According to hybrid DFT (HSE06), a Ti3C2O(010) slab in #12 (13.6 Å film) has a work function φ of 2.96 eV.

At the DFT (r2SCAN) level, a neutral carbon interstitial defect in YAuGa6 in #123 (32-atom cell) shows a maximum host-atom displacement Δr_max of 0.112 Å.

At the PBEsol+DMFT level, the (100) surface of MnCoSn4 in I422 (6.4 Å film) shows a max. long-lived d moment (PM state) of 3.082 μB and a largest unscreened (instantaneous) d-shell local moment of 3.301 μB.

According to hybrid DFT (HSE06), a Fr2NaInF6(110) slab in #225 (6.4 Å film) has an ionization potential (IP) of 8.70 eV.

At the optB86b-vdW level, SrCu2Sn2 in #2 shows a mean density of states in a window of roughly ±0.4 eV centred on E_F of 0.393 states/eV per atom.

At the DFT (r2SCAN) level, niobium incorporated on the vanadium sublattice in ZrV2B2 in #139 (1 in 10) shows a lattice parameter along the a axis of 3.440 Å, a cell length c of 10.03 Å, an average distance from the dopant site to its 8 nearest neighbors of 2.453 Å and a lattice volume change on a per-atom basis of 1.957 %.

According to PET-OMat-S (machine-learned potential), a neutral Au vacancy (site 2 of 5) in Au5Ag in Amm2 (36-atom cell, Ag-rich) has a formation enthalpy of 0.43 eV.

At the DFT (PBEsol) level, a Mg2HgZnS4(11-20) slab in #156 (4.0 Å film) shows an electron affinity χ of 3.64 eV.

According to DFT (PBEsol), neutral interstitial yttrium in Y8InSn5 in #82 (28-atom cell, from the pure elements) has a formation enthalpy of 2.37 eV.

According to DFT (r2SCAN), a neutral vacancy on the zinc sublattice in CsTlZn2Sb2 in #164 (24-atom cell, from the pure elements) has a formation enthalpy of 1.49 eV.

According to hybrid DFT (HSE06), a Co4Pd(11-20) slab in #166 (8.9 Å film) has a work function φ of 4.30 eV.

At the SOGGA level, trinickel boride in #82 shows a mean density of states in a window of roughly ±0.4 eV centred on E_F of 0.879 states/eV per atom.

According to DFT (r2SCAN), Pt8Al in #139 has a lattice parameter along the a axis of 8.317 Å, a cell length c of 3.912 Å, a crystallographic density D_x of 19.49 g/cm³, an average nearest-neighbor distance of 2.720 Å and a shortest interatomic contact of 2.702 Å.

According to DFT (PBEsol), tungsten incorporated on the titanium sublattice in ScTi2Fe3 in #123 (1 in 8) has a mean density of states in a window of roughly ±0.4 eV centred on E_F of 0.530 states/eV per atom.

At the DFT (r2SCAN) level, germanium incorporated on the silicon sublattice in Nb5Cu4Si4 in #87 (1 in 12) shows a mean density of states in a window of roughly ±0.4 eV centred on E_F of 0.316 states/eV per atom.

At the HSE12 level, an YScAgCu(110) slab in #216 (9.7 Å film) (remark: doubtful: it includes the strain energy of another functional's geometry) shows a surface formation energy of 1.13 J m⁻².

At the DFT (PBEsol) level, a (010) film of Sc2NiAs (about 9 Å thick (on the ordered crystal's own axes), with Au for the outermost Ni) shows a net spin moment of 0.10 Bohr magnetons per atom.

At the PET-OMat-S (machine-learned potential) level, Hf3Pd3BiSb2 in P-62m (remark: doubtful: the cell and its end members may not have kept one structure) shows a HfPdSb–HfPdBi mixing energy (P-62m endmembers as reference) of -13.72 meV atom⁻¹.

According to DFT (r2SCAN), a (0001) film of Mg4PdZn2 (about 7 Å thick (on the ordered crystal's own axes), with In for the outermost Mg) (remark: doubtful) has a mean density of states in a window of roughly ±0.2 eV centred on E_F of 0.445 states/eV per atom.

At the DFT (PBEsol) level, Co4Pt3 in #139 shows a mean density of states in a window of roughly ±0.2 eV centred on E_F of 0.933 states/eV per atom, a spin polarization P close to the Fermi level of -50.91 % and a maximum spin magnetic moment on a single atom of 1.837 μB.

According to DFT-LDA, thallium incorporated on the indium sublattice in AgCuInGaSe4 in #82 (1 in 4) (remark: doubtful: it includes the strain energy of another functional's geometry) has a substitutional energy of 0.87 eV.

According to MACE-MPA-0 (machine-learned potential), a neutral vacancy on the oxygen sublattice (3-fold site) in NaC2O2 in #14 (40-atom cell, from the pure elements) has a formation enthalpy of 4.38 eV.

According to r²SCAN+rVV10, Ta2WMoO11 in R3m has a lattice parameter along the a axis of 5.642 Å, a cell length c of 24.95 Å, a crystallographic density D_x of 5.923 g/cm³, an average nearest-neighbor distance of 1.807 Å and a mean interlayer d-spacing of 8.316 Å.

According to hybrid DFT (HSE06), a neutral lithium-on-indium antisite defect in Li2InGaTe4 in #82 (40-atom cell) has a calculated widest band gap in the vicinity of the Fermi level of 2.256 eV.